First-principles data

α-aluminum(III) oxide, (Hf$_\text{Al}$ + Ga$_\text{Al}$) complex, charge -1, atom: Ga with 3 O at 1.93 Å, part of the defect
functional: r²SCAN
Bader charge of Ga (ground state): 1.02 e

H loss from SiH$_{4}$* to give SiH$_{3}$* and H* on the Si-terminated (110) facet of Mo$_{3}$Si already carrying 8.9 Cl adatoms per nm², cell cross-section 1.35 nm^2
functional: harmonic transition-state theory on rev-vdW-DF2
remark: this method missed its lab check on clean surfaces' barriers; the layer rearranges into a higher form than its reference, and a lower one may exist
log10 of the forward rate constant in s⁻¹ (200 °C): -1.0
log10 of the forward rate constant in s⁻¹ (300 °C): 0.9
log10 of the forward rate constant in s⁻¹ (400 °C): 2.2
log10 of the backward rate constant in s⁻¹ (300 °C, per site at unit coverages): 8.3
log10 of the reaction probability per collision from the gas (300 °C, if the layer doesn't block it): -11.2

α-cristobalite SiO2(101) with 4.9 single silanols per nm², C atom (in C8H17FeN2; bonded to 2 N and C) of the adsorbed product of the step O-H* + Fe(iPr-amd)2 → O-Fe(iPr-amd)* + HiPr-amd (iPr-amd = N,N'-diisopropylacetamidinato), coverage 0.61 per nm²
functional: PBEsol ΔSCF on r2SCAN+rVV10 geometries
remark: its lab check passed, but had no case like this; the product may have lower forms; less sure, as electrons probably drifted into a level that the hole pulls down
core-level C 1s binding energy (from the vacuum level of the adsorbate-free surface, calibrated to one measured line): 291.86 eV

wurtzite CdSe (P63mc), interstitial Fe, in the growth that favours it most, with chemical potentials relative to the elements of 0 eV for Fe
functional: r2SCAN+rVV10 with HSE06 band edges
remark: a lower state may be missing; not checked against measurements
formation energy with Fermi level at valence band top (charge +2): -0.21 eV
formation energy with Fermi level at valence band top (charge +1): 0.81 eV
formation energy with Fermi level in mid gap: 1.37 eV

Ga-site-doped GaN (P63mc, [Ti]/([Ti]+[Ga]) = 2.78%, N_Ti = 1.2×10²¹ cm⁻³), neutral dopant superlattice, lattice fixed at the undoped r2SCAN value, C$_{s}$ site, without SOC
functional: HSE06 on r2SCAN geometries
remark: not checked against measurements; another form is close in energy, and other methods may prefer it
share of the conduction band edge on Ti: 0.3 %
spin splitting of the conduction band edge (minority minus majority): 0.007 eV

short-circuited Mo(110)/ZrO$_{2}$(001)/Mo(110) capacitor with a polar Pca2_1 film, 8 cation planes thick, bcc Mo strained to fit the film, abrupt single-domain model, polarization counted from cubic fluorite, with 1/2 H added for each outermost cation at its top interface, polarized toward the top interface
functional: RPBE on r2SCAN+rVV10 geometries
remark: not checked against measurements
shift of the top interface's electron barrier from the stoichiometric interface's: -0.05 eV

hydroxyl-terminated hexagonal La$_{2}$O$_{3}$(0001) with a surface OH density of 10.0 nm⁻², surface O atom (bonded to 3 La, and to Al of the adsorbate; 0.4 Å below the adsorbate-free surface's top heavy atom) beside the adsorbed product of the step O-H* + O-AlMe2* → (O)2AlMe* + CH4 (earlier: AlMe3 monomer binds at O-H and loses Me as CH4), adsorbate coverage of 0.83 per nm²
functional: r2SCAN ΔSCF on r2SCAN+rVV10 geometries
remark: its lab check passed, but had no case like this; one of several forms of this termination; the surface is metastable, as it has a lower form; the substrate's O line converged slowly; the product may have lower forms
initial-state part of the O 1s shift (relative to the substrate's own line): 0.03 eV

the aqueous cleavage of the Si-N bond of Si(OH)3-NHSiH3 (a cluster model of silicon nitride) by acid hydrolysis with H3O⁺, 1 further explicit water, etchant at 1 mol/L, associative path
functional: r2SCAN-D4/SMD//B3LYP-D4
remark: this method missed its lab check; with so few waters the barrier may be far off; ωB97M-V's Si-N barriers are far below those from measured etch rates
Gibbs energy barrier at 25 °C (largest rise from the reactants or any minimum reached first): 21.5 kJ/mol
log10 of the Eyring rate per bond in s⁻¹ (25 °C, 1 mol/L of etchant): 9.0

W (Im-3m), Ti on W's site at the ⟨100⟩ edge dislocation, Burgers vector ⟨100⟩, line along ⟨011⟩, glide plane (011), one defect per 8.9 Å of line
functional: RPBE on PBEsol geometries
remark: the same calculation in r2SCAN missed its lab check
binding energy to the dislocation (positive if they attract): 0.25 eV

c-elemental silicon, (Co$_\text{i}$ + Ga$_\text{Si}$) complex, charge 0, spin 1, about C3v symmetry, nucleus: Si with 4 Si at 2.35 to 2.36 Å, 4.52 Å from the atom with the most spin, mean of 3 alike
functional: HSE06
remark: the isotropic part lacks core polarization
principal ²⁹Si hyperfine value (smallest in size): -3.36 MHz
principal ²⁹Si hyperfine value (middle in size): -3.49 MHz
principal ²⁹Si hyperfine value (largest in size): -4.77 MHz

H$_{2}$O$_{2}$ on hydroxylated monoclinic HfO$_{2}$(001) with 7.6 bridging OH per nm², intact molecule, surface coverage 0.95 nm^-2
functional: ωB97M-V//r2SCAN+rVV10
remark: not checked against measurements
adsorption energy (negative if bound): -1.18 eV

zinc blende cadmium(II) telluride, (V$_\text{Te}$ + Na$_\text{Cd}$) complex, charge +1, atom: Cd with 3 Te at 2.76 Å, 3.6 Å from the defect
functional: r2SCAN ΔSCF
remark: such values missed their lab check, which had only other elements
core-level Cd 3d binding-energy shift (relative to the perfect crystal): 0.77 eV
initial-state part of the Cd 3d shift (relative to the perfect crystal): 0.70 eV
final-state (screening) part of the Cd 3d shift (relative to the perfect crystal): 0.07 eV

surface reaction N$_{2}$H$_{4}$(ads) → 2 NH$_{2}$(ads) on Rh(111) with 1.9 preadsorbed Cp ligands per nm², cell cross-section 1.57 nm^2
functional: RPBE//rev-vdW-DF2
activation barrier from the adsorbed reactant: 0.63 eV
reverse activation barrier from the separately adsorbed products: 1.72 eV

the gas-phase reaction TiBr(OMe)3 → Ti(OMe)3 + Br
functional: PBE0-D3(BJ)
reaction entropy at 298 K and 1 bar: 152 J/(mol K)

the reaction CH3CHCH2N(CH3)CH3* → CH3N(CH3)CH2CHCH2* + H* on Al-terminated Ni2Al3(10-11)
functional: r2SCAN+rVV10//rev-vdW-DF2
remark: the same calculation in rev-vdW-DF2 missed its lab check; the barrier may be too low, as DFT didn't follow the whole path
activation barrier from the adsorbed reactant: 1.62 eV

amorphous phase of In-Ga-Zn-O with 3:1:2 cation stoichiometry, O atom (bonded to 2 In and 1 Ga; to 1 In, 1 Ga and 1 Zn without the defect; 3.27 Å from the defect) at interstitial H (charge -1; as a hydroxyl; nearest metals Ga at 2.3 Å, In at 2.6 Å, In at 2.8 Å, In at 2.8 Å and Ga at 3.0 Å)
functional: HSE06 on r2SCAN geometries
remark: such values missed their lab check; a learned potential made the glass; it may ionize in a larger cell; metals trap two of the electrons, and in HSE06 such forms are almost never as stable as charge +1
quadrupole coupling C_Q of ¹⁷O: 5.58 MHz

the gas-phase dissociation WHEt5⁺ (rearranged) → WHEt4⁺ (rearranged) + C2H5
functional: ωB97M-V//ωB97X-D3(BJ)
remark: not checked against measurements; a ground state's spin is unsure
dissociation energy at 0 K: 2.24 eV

a shorted capacitor of tetragonal (P4mm) PbZr0.5Ti0.5O3 (001) between Pt(001) electrodes, 16 cation planes thick, ending in (Zr,Ti)O2 below and PbO above, ordered alloy, fcc Pt strained to fit the film, abrupt single-domain model, polarized away from the top interface, at the interface that the polarization points toward
functional: r2SCAN+rVV10
remark: not checked against measurements
areal density of contacts from the film's O to the electrode's Pt: 3.1 per nm²
shortest length of contacts from the film's O to the electrode's Pt: 2.20 Å
mean length of contacts from the film's O to the electrode's Pt: 2.20 Å
areal density of contacts from the film's Ti to the electrode's Pt: 12.6 per nm²
shortest length of contacts from the film's Ti to the electrode's Pt: 2.86 Å
mean length of contacts from the film's Ti to the electrode's Pt: 2.91 Å

a 3-atom Mn cluster on monolayer 1T-HfS2, lowest form found, unreacted with the surface
functional: r2SCAN+rVV10
remark: this method missed its lab check; its magnetic state differs between methods; the flat form isn't level
binding energy per atom against isolated adatoms (positive if bound): -0.26 eV
energy to detach one atom as an isolated adatom: -0.19 eV
binding energy per atom against free atoms (positive if bound): 2.14 eV

amorphous phase of In-Ga-Zn-O with 1:3:6 cation stoichiometry, Zn atom (bonded to 4 O at 1.92 to 2.11 Å) (the lower in coupling of 2 such), defect-free, melt-quenched sample 7
functional: LAK on r2SCAN geometries
remark: such values missed their lab check; a learned potential made the glass
quadrupole coupling C_Q of ⁶⁷Zn: 28.5 MHz

adsorbate-free Pt (111) facet, C atom (bonded to 3 H and N; one of 8 alike) of intact adsorbed Hf(NMe2)4, adsorbate coverage of 0.94 per nm²
functional: r2SCAN on r2SCAN+rVV10 geometries
Bader charge of C (ground state): 0.33 e
Bader charge of C (with the core hole, counting its charge): -0.80 e
adsorbate's gain of Bader electrons with the core hole (which overstates the charge transfer): 0.56
range of the initial-state C 1s shifts over the like atoms (highest less lowest): 0.38 eV

near-interface O vacancy in SiO$_{2}$/GaN(1$\bar{1}$00), 5.4 Å from interface 1 in a-SiO$_{2}$, coordinated by 2 Si
functional: TASK
remark: one site in one model; one charge is only metastable; the same calculation in HSE06 missed its lab check
transition level above valence band of GaN (+1/0): -0.20 eV

SiCl$_{2}$OC(CH$_{3}$)(CHC(CH$_{3}$)(O)) on the Co/Si-terminated CoSi$_{2}$(110) surface
functional: rev-vdW-DF2
net Bader charge on the adsorbate: -1.88 e
work function change on adsorption (one adsorbate per 1.62 nm²): -0.12 eV
highest harmonic wavenumber of the adsorbate: 3057 cm-1

ZnInGaO4 (R3m), As on O's site, ordered model, (1 Ga + 3 Zn)-coordinated O site, charge -1
functional: r²SCAN
on-site force constant of As (softest direction): 15.7 eV/Å²
on-site force constant of As (intermediate direction): 17.0 eV/Å²
on-site force constant of As (stiffest direction): 17.1 eV/Å²

one Nb atom on suspended single-layer 1T-SnS$_{2}$ with a closest-spaced pair of V_S, one per face, saddle-point geometry for through-sheet diffusion
functional: r2SCAN+rVV10
distance from the sheet's mid-plane: 1.20 Å
Bader charge of Nb: 1.37 e
Hirshfeld moment of Nb: 0.60 μB
net spin moment: 1 μB
shortest Nb-S distance: 2.26 Å
shortest Nb-Sn distance: 2.72 Å

amorphous In-Zn-O with In:Zn = 1:2, O atom (bonded to 2 In and 2 Zn; 3.35 Å from the defect) at an O vacancy holding one H (charge +1; as H on metal; the missing O was bonded to 2 In and 2 Zn; nearest metals Zn at 1.9 Å, In at 2.0 Å, Zn at 2.3 Å, In at 2.4 Å and Zn at 3.3 Å)
functional: LAK on r2SCAN geometries
remark: such values missed their lab check; a learned potential made the glass
quadrupole coupling C_Q of ¹⁷O: -0.94 MHz

polar o-ZrO$_{2}$ with 6.25% of the cations replaced by Ga and 1.56% of the O sites left vacant as compensation, in-plane lattice fixed to the polar phase's (001) plane at +3% biaxial strain, most stable orientation of this phase, one Zr$_{30}$Ga$_{2}$O$_{63}$ special quasirandom structure
functional: r2SCAN+rVV10
remark: not checked against measurements; the polar phase is strongly distorted
energy relative to the polar Pca21 film: -18.5 meV per formula unit

MgO (Fm-3m), Os on Mg's site, charge +3, spin 3/2, about Oh symmetry, nucleus: O with 1 Os at 1.96 Å and 5 Mg at 2.17 to 2.33 Å, 1.96 Å from the atom with the most spin, mean of 6 alike
functional: PBEsol on HSE06 geometries
isotropic ¹⁷O hyperfine coupling a: -1.41 MHz
axial ¹⁷O hyperfine coupling b (A∥ = a + 2b): 4.22 MHz
quadrupole coupling eQVzz/h of ¹⁷O: -3.56 MHz
net spin on the atom (in its Voronoi cell): 0.161 electrons

amorphous Ga-Zn oxide (Ga:Zn = 1:1), O atom (bonded to 1 Ga and 2 Zn; 3.92 Å from the defect) at interstitial H (charge -1; as a hydroxyl; nearest metals Zn at 2.2 Å, Zn at 2.3 Å, Zn at 2.4 Å, Zn at 2.5 Å and Zn at 2.8 Å)
functional: r²SCAN
remark: not checked against measurements; a learned potential made the glass; metals trap two of the electrons; includes a lasting rearrangement of the glass; without the cell's charged background, about 0.2 eV higher per unit of positive charge; with the core hole its sign may differ
initial-state O 1s binding-energy shift (relative to its element's mean in the defect-free film): -0.59 eV
initial-state O 1s binding-energy shift (relative to the same atom without the defect): 0.08 eV

uncoated rutile-phase TiO$_{2}$(110), ordered monolayer of the thiol C11H25NS (R-SH → RS* + H*, R = 11-aminoundecyl, H* on a surface anion), coverage 2.61 molecules nm⁻², 1 per surface cell
functional: r2SCAN+rVV10 on rev-vdW-DF2 geometries
remark: not checked against measurements; sensitive to the slab's thickness
reaction energy per molecule (from the uncoated surface and the gas, negative if favourable): -1.95 eV

Sn-substituted InSb (F-43m, 1.56% Sn occupancy on the In site, 2.3×10²⁰ cm⁻³), periodic impurity array (q = 0), undoped r2SCAN+rVV10 latt. params., w/o SOC
functional: r²SCAN
remark: not checked against measurements; the sampled k-points may miss some valleys
Fermi level above the conduction band edge (undoped host with as many electrons in jellium): 0.841 eV

amorphous phase of In-Ga-Zn-O with 4:1:1 cation stoichiometry, O atom (bonded to 3 In and 1 Ga; 2.87 Å from the defect) at an O vacancy with one H 4.1 Å away (charge -1; as H on metal; the missing O was bonded to 3 In and 1 Ga; the metals nearest to the vacant site are In at 1.6 Å, In at 1.7 Å, In at 2.5 Å, In at 3.3 Å and In at 3.4 Å)
functional: r²SCAN
remark: such values missed their lab check; a learned potential made the glass; it may ionize in a larger cell; metals trap two of the electrons, and in HSE06 such forms are almost never as stable as charge +1
quadrupole coupling C_Q of ¹⁷O: -1.92 MHz
field-gradient asymmetry η: 0.73